Calculations on Ca at the Σ3 (111)[1-10] symmetric tilt grain boundary in fcc Cu (one solute atom per 0.66 nm²) with RPBE (remark: the same calculation in r2SCAN missed its lab check) yield a segregation energy from a substitutional site in bulk Cu (negative if bound) (most stable site) of 0.04 eV.